YHSe₂ in P2₁/m / r2SCAN+D3(BJ) / formation energy -1.4 eV/atom
MgZrPdCu in F-43m / HSE06 hybrid DFT (remark: doubtful: it includes the strain energy of another functional's geometry) / formation energy -0.5 eV/atom